{"formula": "unsupported 6-cation-layer (010) slab cleaved from ferroelectric o-Hf0.5Zr0.5O2 (Pca21)", "case": "polar axis [001], Hf planes alternating with Zr planes, O → 2 Cl substitution at a coverage of 1 per 27 Å² on each surface", "xc": "r2SCAN+rVV10", "remark": "not checked against measurements; the bare film is only metastable", "reaction energy ΔEr of the pristine film with HCl, releasing H2O, per O replaced by 2 Cl (negative if favourable) [eV]": -1.700, "ionization energy shift with respect to the bare film (referenced to the bulk band edge, average of both faces) [eV]": 1.16}
{"formula": "a free-standing (100) film of 6 cation layers cut from polar orthorhombic (Pca21) ZrO2", "case": "polar axis c, with 1 × (O added as a peroxide) on each face per 26 Å² cell", "xc": "HSE06 on r2SCAN+rVV10 geometries", "remark": "not checked against measurements; the bare film is only metastable; it may have no barrier to the lower form; only metastable", "ΔE per O added as peroxide (from bare film + O2, ΔE < 0 favourable) [eV]": 0.220, "ionization energy shift with respect to the bare film (referenced to the bulk band edge, average of both faces) [eV]": -0.09}
{"formula": "a free-standing (011) film of 8 cation layers cut from polar orthorhombic (Pca21) HfO2", "case": "polar axis c, with 1 × (O added as a peroxide) on each face per 37 Å² cell", "xc": "LDA on r2SCAN+rVV10 geometries", "remark": "not checked against measurements; includes the effect of the field from its faces' net charge; the bare film is only metastable; it may have no barrier to the lower form; only metastable", "ΔE per O added as peroxide (from bare film + O2, ΔE < 0 favourable) [eV]": -0.313}